First-principles data

SOGGA11 gives Sc2InAuO6 in P-1 (remark: doubtful: it includes the strain energy of another functional's geometry) an alloy formation enthalpy from the P-1 parent compounds Sc3AuO6 and In3AuO6 of 3.554 meV atom⁻¹.